Computed values

| crystal | symmetry | case | method | remark | result |
|---|---|---|---|---|---|
| HZO | No. 2 | Zn_{Zr} defect, alloy with ordered site occupancies | r²SCAN | this charge state isn't settled | distance from the Zn atom to its nearest neighbour, O (charge +2) 1.95 Å; displacement of the Zn atom from the lattice site (charge +2) 0.83 Å; distance from the Zn atom to its nearest neighbour, O (charge +1) 2.00 Å; displacement of the Zn atom from the lattice site (charge +1) 0.53 Å |
| B-Ta2O5 | C2/c | interstitial Zn | DD-RSH-CAM | - | distance from the Zn atom to its nearest neighbour, O (charge +2) 1.93 Å; distance from the Zn atom to its nearest neighbour, O (charge +1) 1.92 Å |
| ceria (cerium(IV) oxide) | - | Zn_{Ce} defect | r²SCAN | - | distance from the Zn atom to its nearest neighbour, O (charge +4) 1.93 Å; displacement of the Zn atom from the lattice site (charge +4) 0.76 Å; distance from the Zn atom to its nearest neighbour, O (charge +3) 1.97 Å; displacement of the Zn atom from the lattice site (charge +3) 0.68 Å; distance from the Zn atom to its nearest neighbour, O (charge +2) 1.97 Å; displacement of the Zn atom from the lattice site (charge +2) 0.57 Å |
| α-gallia | - | Znᵢ defect | HSE06 | - | distance from the Zn atom to its nearest neighbour, O (charge +2) 2.04 Å |
| cubic dysprosium(III) oxide | - | Znᵢ defect | DD-RSH-CAM | - | distance from the Zn atom to its nearest neighbour, O (charge +2) 1.90 Å; distance from the Zn atom to its nearest neighbour, O (charge 0) 1.93 Å; distance from the Zn atom to its nearest neighbour, O (charge -1) 2.02 Å; distance from the Zn atom to its nearest neighbour, O (charge -2) 2.04 Å |